| Formula | Symmetry | Case | Theory | Remark | Result |
|---|---|---|---|---|---|
| a-Al2O3/a-SiO2 stack | - | O atom (bonded to 3 Al at 1.77 to 1.85 Å; 2.0 Å from the defect's centre; 1.6 Å into the amorphous Al2O3 from the interface) at an O vacancy with added 2 H (charge +2; 3.0 Å into the amorphous Al2O3 from the interface) in a stack | r2SCAN ΔSCF on HSE06 geometries | atoms' shifts narrowly missed their lab check; one small model of the interface | core-level O 1s binding-energy shift (relative to the same atom without the defect) 2.09 eV |
| SiO2 on Si(111) (model 2) | - | O atom (bonded to 2 Si at 1.61 to 1.63 Å with an angle of 142°; 3.0 Å from the defect's centre; 1.3 Å into the amorphous SiO2 from the interface) at a Si dangling bond (backed by three O) (charge 0; spin moment 1 μB; 1.2 Å into the amorphous SiO2 from the interface) in a stack | r2SCAN ΔSCF on HSE06 geometries | atoms' shifts narrowly missed their lab check; one small model of the interface; the mean of any spin-split line | core-level O 1s binding-energy shift (relative to the same atom without the defect) 0.00 eV |
| amorphous GaZnO_x (Ga/Zn = 5/1) | - | O atom (of a hydroxyl; neighbours Ga at 2.03 Å (which has 4 O), Ga at 2.10 Å (5 O), Zn at 2.36 Å (5 O); H at 0.981 Å; 0.98 Å from the defect) at interstitial H (charge +1; as a hydroxyl; nearest metals Ga at 2.4 Å, Ga at 2.4 Å, Ga at 2.5 Å, Ga at 2.9 Å and Zn at 3.1 Å) | r2SCAN ΔSCF | a learned potential made the glass; without the cell's charged background, about 0.2 eV higher per unit of positive charge | core-level O 1s binding-energy shift (relative to its element's mean in the defect-free film) 1.33 eV |
| amorphous InGaO_x (In/Ga = 2/1) | - | O atom (of a hydroxyl; neighbours In at 2.15 Å (which has 5 O), In at 2.30 Å (7 O), In at 2.56 Å (7 O); H at 0.967 Å; 0.97 Å from the defect) at interstitial H (charge -1; as a hydroxyl; nearest metals In at 2.6 Å, In at 2.6 Å, Ga at 2.8 Å, Ga at 2.9 Å and In at 2.9 Å) | r2SCAN ΔSCF | a learned potential made the glass; it may ionize in a larger cell; metals trap two of the electrons, and in HSE06 such forms are almost never as stable as charge +1; includes a lasting rearrangement of the glass; without the cell's charged background, about 0.2 eV higher per unit of positive charge | core-level O 1s binding-energy shift (relative to its element's mean in the defect-free film) 0.65 eV |
| amorphous InZnO_x (In/Zn = 1/1) | - | O atom (of a hydroxyl; neighbours In at 2.11 Å (which has 5 O), In at 2.28 Å (5 O), In at 2.36 Å (5 O); H at 1.009 Å; 1.01 Å from the defect) at an O vacancy holding two H (charge +2; as one H on metal and a hydroxyl; the missing O was bonded to 3 In; nearest metals In at 1.9 Å, In at 2.3 Å, In at 2.7 Å, Zn at 3.3 Å and Zn at 3.4 Å) | HSE06 ΔSCF on r2SCAN geometries | a learned potential made the glass; includes a lasting rearrangement of the glass; without the cell's charged background, about 0.2 eV higher per unit of positive charge | core-level O 1s binding-energy shift (relative to its element's mean in the defect-free film) 1.65 eV |
| amorphous HfO2 with a surface fluorine density of 6.7 nm⁻² | - | O atom (bonded to H and C, and to Hf of the surface; donating an H bond to F) of intact adsorbed iPrOH, adsorbed at an areal density of 0.84/nm² | r2SCAN ΔSCF on r2SCAN+rVV10 geometries | not checked against measurements; one small patch, and a learned potential made the glass; the surface is metastable, as it has a lower form; a bond of the surface opens | core-level O 1s binding-energy shift (relative to O bonded to H and C in gaseous iPrOH) 0.55 eV; initial-state part of the O 1s shift (relative to O bonded to H and C in gaseous iPrOH) 2.20 eV; final-state (screening) part of the O 1s shift (relative to O bonded to H and C in gaseous iPrOH) -1.65 eV |
| monoclinic HfO2(001) film on an amorphous SiO2 substrate | - | O atom (bonded to 3 Si at 1.79 to 1.84 Å; 3.9 Å from the defect's centre; 4.8 Å into the amorphous SiO2 from the other interface) at an O vacancy (charge +2; 6.2 Å into the amorphous SiO2 from the interface) in a stack | r2SCAN ΔSCF on HSE06 geometries | atoms' shifts narrowly missed their lab check; one small model of the interface; includes a wider rearrangement of the stack; not converged with the cell's size | core-level O 1s binding-energy shift (relative to the same atom without the defect) 2.40 eV |
| non-crystalline In–Ga–Zn oxide with [In]:[Ga]:[Zn] = 3:2:1 | - | O atom (neighbours Ga at 1.93 Å (which has 4 O), In at 2.18 Å (6 O), In at 2.26 Å (4 O), In at 2.27 Å (6 O); 2.56 Å from the defect) at an O vacancy (charge 0; the missing O was bonded to 2 In and 1 Ga; nearest metals In at 1.5 Å, In at 1.8 Å, Ga at 2.2 Å, In at 3.6 Å and Ga at 3.7 Å) | r2SCAN ΔSCF | not checked against measurements; a learned potential made the glass; the structure isn't a minimum in HSE06 | core-level O 1s binding-energy shift (relative to its element's mean in the defect-free film) -0.22 eV |
| non-crystalline In–Ga–Zn oxide with [In]:[Ga]:[Zn] = 1:3:6 | - | O atom (neighbours Ga at 1.86 Å (which has 4 O), Ga at 1.90 Å (4 O), Zn at 2.05 Å (4 O), Zn at 2.10 Å (4 O)), no defects, quench #8 | r2SCAN ΔSCF | not checked against measurements; a learned potential made the glass | core-level O 1s binding-energy shift (relative to its element's mean in the defect-free film) 1.30 eV |
| non-crystalline In–Ga–Zn oxide with [In]:[Ga]:[Zn] = 4:1:1 | - | hydroxyl's O at an O vacancy holding two H (charge +2) | LAK ΔSCF on r2SCAN geometries | a learned potential made the glass; without the cell's charged background, about 0.2 eV higher per unit of positive charge; some sites aren't minima in HSE06; some sites include a lasting rearrangement of the glass | core-level O 1s binding-energy shift (relative to its element's mean in the defect-free film, mean over 7 sites) 1.77 eV; core-level O 1s binding-energy shift (relative to its element's mean in the defect-free film, lowest of 7 sites) 1.38 eV; core-level O 1s binding-energy shift (relative to its element's mean in the defect-free film, highest of 7 sites) 2.18 eV |
| GaP | - | complex formed by O replacing P and O replacing P, charge -2, atom: O with 3 Ga at 1.88 to 2.01 Å, part of the defect | HSE06 ΔSCF on r2SCAN geometries | such values missed their lab check; one k-point can split like atoms by about 0.3 eV | core-level O 1s binding-energy shift (relative to O on P's site at charge +1) -2.13 eV |
| non-crystalline In–Ga–Zn oxide with [In]:[Ga]:[Zn] = 3:1:1 | - | O atom (neighbours Zn at 1.84 Å (which has 4 O), In at 2.01 Å (5 O), In at 2.06 Å (5 O); 2.86 Å from the defect) at an O vacancy holding one H (charge +1; as H on metal; the missing O was bonded to 2 In, 1 Ga and 1 Zn; nearest metals Ga at 1.8 Å, Zn at 2.3 Å, In at 2.6 Å, In at 2.9 Å and In at 3.1 Å) | r2SCAN ΔSCF | not checked against measurements; a learned potential made the glass; without the cell's charged background, about 0.2 eV higher per unit of positive charge | core-level O 1s binding-energy shift (relative to its element's mean in the defect-free film) -0.10 eV |
| monoclinic ZrO2 | #14 | complex formed by Cl replacing O and La replacing Zr, charge +2, on the O site with 3 Zr at 2.05 to 2.16 Å, atom: O with 1 Cl at 1.81 Å, 2 Zr at 2.20 to 2.27 Å and 1 La at 2.43 Å, 1.8 Å from the defect | HSE06 ΔSCF on r2SCAN geometries | such values missed their lab check | core-level O 1s binding-energy shift (relative to the same site in the perfect crystal) 1.76 eV; core-level O 1s binding-energy shift (relative to the mean over O's sites in the perfect crystal) 1.51 eV |
| rutile GeO2 | - | Os replacing Ge, charge +2, atom: O with 2 Ge at 1.90 to 1.97 Å and 1 Os at 1.92 Å, 1.9 Å from the defect | HSE06 ΔSCF on r2SCAN geometries | such values missed their lab check | core-level O 1s binding-energy shift (relative to the perfect crystal) 0.93 eV |
| SiO2 on GaN(1-100) | - | O atom (bonded to 2 Si at 1.63 to 1.64 Å with an angle of 140°; 4.7 Å from the defect's centre; 5.3 Å into the amorphous SiO2 from the interface) at an O vacancy (charge 0; 4.3 Å into the amorphous SiO2 from the interface) in a stack | PBEsol ΔSCF on HSE06 geometries | atoms' shifts narrowly missed their lab check; one small model of the interface | core-level O 1s binding-energy shift (relative to the mean line inside the amorphous SiO2 without the defect) -0.11 eV; initial-state part of the O 1s shift (relative to the mean line inside the amorphous SiO2 without the defect) 0.10 eV; final-state (screening) part of the O 1s shift (relative to the mean line inside the amorphous SiO2 without the defect) -0.21 eV |
| amorphous GaZnO_x (Ga/Zn = 1/2) | - | O atom (of a hydroxyl; neighbours Zn at 1.94 Å (which has 4 O), Zn at 2.05 Å (4 O), Zn at 2.25 Å (3 O); H at 0.969 Å; 0.97 Å from the defect) at interstitial H (charge -1; as a hydroxyl; nearest metals Zn at 2.3 Å, Zn at 2.4 Å, Zn at 2.4 Å, Zn at 2.7 Å and Ga at 2.9 Å) | HSE06 ΔSCF on r2SCAN geometries | a learned potential made the glass; it may ionize in a larger cell; metals trap two of the electrons, and in HSE06 such forms are almost never as stable as charge +1; includes a lasting rearrangement of the glass; without the cell's charged background, about 0.2 eV higher per unit of positive charge | core-level O 1s binding-energy shift (relative to its element's mean in the defect-free film) 1.38 eV |
| 4H-SiC(0001) with an overlayer of Al2O3 | - | O atom (bonded to 4 Al at 1.77 to 2.14 Å; 2.0 Å from the defect's centre; 2.6 Å into the amorphous Al2O3 from the interface at the C face (000-1) of 4H-SiC) at an O vacancy (charge 0; 2.1 Å into the amorphous Al2O3 from the interface at the C face (000-1) of 4H-SiC) in a stack | HSE06 ΔSCF | atoms' shifts narrowly missed their lab check; one small model of the interface | core-level O 1s binding-energy shift (relative to the same atom without the defect) 0.74 eV |
| hydroxylated hexagonal La2O3(0001), with 10.0 OH per nm² | - | surface O atom (bonded to H and 3 La; donating an H bond to O; 0.1 Å below the adsorbate-free surface's top heavy atom) beside the adsorbed product of the step O-H* + O-Hf(C5H5)(NMe2)2* → (O)2Hf(C5H5)(NMe2)* + HNMe2 (earlier: HfCp(NMe2)3 binds at O-H and loses NMe2 as HNMe2), coverage 0.83 per nm² | HSE06 ΔSCF on r2SCAN+rVV10 geometries | its lab check passed, but had no case like this; one of several forms of this termination; the surface is metastable, as it has a lower form; the substrate's O line converged slowly; the product may have lower forms; a little less sure, as it converged slowly | core-level O 1s binding-energy shift (relative to the substrate's own line) 1.91 eV |
| adsorbate-free Ir (111) facet | - | O atom (bonded to N) of intact adsorbed Co(CO)3(NO), adsorbed at an areal density of 0.98/nm² | r2SCAN ΔSCF on r2SCAN+rVV10 geometries | not checked against measurements; at best metastable, as a reacted form is lower; a charge-transfer final state, so the main line may lie higher | core-level O 1s binding-energy shift (relative to O bonded to N in gaseous Co(CO)3(NO), after adding the adsorbate-free surface's work function) -1.94 eV; final-state (screening) part of the O 1s shift (relative to O bonded to N in gaseous Co(CO)3(NO), after adding the adsorbate-free surface's work function) -2.74 eV |
| amorphous Ga2O3 | - | O atom (neighbours Ga at 1.83 Å (which has 4 O), Ga at 1.89 Å (5 O), Ga at 2.14 Å (5 O); 1.59 Å from the defect) at an O vacancy (charge +2; the missing O was bonded to 3 Ga; nearest metals Ga at 1.4 Å, Ga at 2.0 Å, Ga at 2.3 Å, Ga at 2.7 Å and Ga at 3.3 Å) | LAK ΔSCF on r2SCAN geometries | not checked against measurements; a learned potential made the glass; without the cell's charged background, about 0.2 eV higher per unit of positive charge | core-level O 1s binding-energy shift (relative to its element's mean in the defect-free film) -0.68 eV |
| amorphous In2O3 | - | O atom (neighbours In at 2.05 Å (which has 6 O), In at 2.14 Å (6 O), In at 2.24 Å (7 O), In at 2.57 Å (6 O)), no defects, quench #6 | HSE06 ΔSCF on r2SCAN geometries | not checked against measurements; a learned potential made the glass | core-level O 1s binding-energy shift (relative to its element's mean in the defect-free film) -0.50 eV |
| a-HfO2/a-In2O3 stack | - | O atom (bonded to 3 Hf at 2.15 to 2.60 Å and 1 In at 2.18 Å; 2.3 Å from the defect's centre; 0.4 Å into the amorphous HfO2 from the interface) at an O vacancy (charge +2; at the interface) in a stack | HSE06 ΔSCF | atoms' shifts narrowly missed their lab check; one small model of the interface; includes a wider rearrangement of the stack | core-level O 1s binding-energy shift (relative to the same atom without the defect) 0.63 eV |
| hydroxylated α-Al2O3(0001), with 15.3 bridging OH per nm² | - | O atom (in C4H10AlO; bonded to C and Al; accepting an H bond from O) of the adsorbed product of the step O-H* + AlMe2(OiPr) → O-AlMe(OiPr)* + CH4, coverage 0.73 per nm² | HSE06 ΔSCF on r2SCAN+rVV10 geometries | not checked against measurements; the product may have lower forms | core-level O 1s binding-energy shift (relative to O bonded to C and Al in gaseous AlMe2(OiPr)) -2.19 eV |
| amorphous In-Ga oxide (In:Ga = 1:2) | - | O atom (neighbours Ga at 1.88 Å (which has 5 O), In at 2.06 Å (6 O), In at 2.17 Å (6 O); 3.12 Å from the defect) at an O vacancy (charge 0; the missing O was bonded to 3 Ga; nearest metals Ga at 1.5 Å, Ga at 1.5 Å, Ga at 2.4 Å, Ga at 3.0 Å and Ga at 3.0 Å) | LAK ΔSCF on r2SCAN geometries | not checked against measurements; a learned potential made the glass | core-level O 1s binding-energy shift (relative to its element's mean in the defect-free film) -0.97 eV |